Simulation summary

We ran MS-PBEl on Fe2Al3 in #164 (with the lattice vectors of Fe2Ga3) and found that its density of states within about 0.2 eV of the Fermi energy is 0.550 states/eV per atom, its spin polarization around the Fermi energy is -52.99 % and its largest local spin magnetic moment μ_spin is 2.099 μ_B.